Calculated properties

Formula	Symmetry	Functional	Volume per atom [A^3/atom]
Ir2Ni	I4/mmm	r2SCAN meta-GGA	13
Nb2TaAu2	Fmmm	PET-MAD-S 1.6 (machine-learned potential)	18
Fe3CoNi12	Amm2	EAM (force field)	11
Cd4SSe2Te	Amm2	Stillinger-Weber (force field)	28